Calculated properties

Crystal; Space group; Functional; Result
Ag₂AsPS₄; P1; r2SCAN+rVV10 shifted to the HSE06 gap; "lowest photon energy with direct absorption coefficient α_dir ≥ 1 μm⁻¹ 2.93 eV; computed absorption onset energy minus bandgap 0.18 eV; lowest photon energy with direct absorption coefficient α_dir ≥ 10 μm⁻¹ 3.08 eV; direct absorption coefficient at 589 nm 0.00 per μm; η_max of an ideal 0.5 μm thick solar cell (direct transitions only) 5.1 %"
Sc2WO6; P321; DFT-r2SCAN; bulk modulus K 172 GPa
LiBiO2; Ibam; r2SCAN+rVV10; "rate of change of the band gap with pressure -47.4 meV/GPa; computed change in band gap per unit volumetric strain 2.59 eV; computed logarithmic volume derivative of the minimum direct bandgap 2.28 eV; bulk modulus (K) 54.6 GPa"
CaAg2Ga5; Immm; DFT-r2SCAN; "4d orbital population per Ag atom (occupied states) 9.7; centroid of the occupied Ag 4d PDOS (EF = 0) -5.58 eV; 4s orbital population per Ga atom (occupied states) 1.2; centroid of the occupied Ga 4s PDOS (EF = 0) -6.15 eV; 4p orbital population per Ga atom (occupied states) 2.2; centroid of the occupied Ga 4p PDOS (EF = 0) -3.66 eV"